First-principles data

Task: estimate the ωB97M-V/C-PCM//B3LYP-D4 result for the aqueous Si–Ge oxidation reaction between H$_{2}$O$_{2}$ and the Si(GeH$_{3}$)(OH)$_{2}$–GeH$_{3}$ molecular cluster model of SiGe (1 further explicit water, etchant at 1 mol/L, an alternative to the lowest path found, one-step oxidation) (remark: this method missed its lab check; ωB97M-V's barriers for Ge and SiGe are far above those from measured etch rates).
Answer: activation free energy at 25 °C (largest rise from the reactants or any earlier minimum) 118.9 kJ/mol

Task: estimate the LC-ωPBE-D3(BJ)/SMD//B3LYP-D4 result for the aqueous cleavage of the Si-N bond of SiF3-NHCH3 (a cluster model of SiCN) by HF (3 further explicit waters, etchant at 1 mol/L, an alternative to the lowest path found, associative path) (remark: this method missed its lab check; rough, as a constrained structure stands in for a saddle; ωB97M-V's Si-N barriers are far below those from measured etch rates).
Answer: activation free energy at 25 °C (largest rise from the reactants or any earlier minimum) 81.1 kJ/mol